rev-vdW-DF2 gives CoH(PF3)4 on Al/Co-terminated CoAl(110) a longest intra-adsorbate Co-P bond length of 2.08 angstrom, a longest intra-adsorbate F-P bond length of 1.58 angstrom and a Co–H bond distance in the adsorbate of 1.51 angstrom. rev-vdW-DF2 gives CoH(PF3)4 adsorbed on Co/Si-terminated CoSi(100) a longest intra-adsorbate Co-P bond length of 2.10 angstrom, a longest intra-adsorbate F-P bond length of 1.59 angstrom and a Co–H bond distance in the adsorbate of 1.65 angstrom.